La2Au6Si (lanthanum gold silicide) in P-3m1 was studied in vdW-DF3-opt2, where its ΔE_f equals -0.63 eV atom⁻¹. MgTiCl6 (magnesium titanium chloride) in P3 was studied in hybrid DFT (HSE06), where its density equals 2.362 g/cm³, its mean distance to the closest neighbouring atom equals 2.316 Å, its lattice parameter a equals 6.309 Å and its lattice parameter c equals 17.43 Å.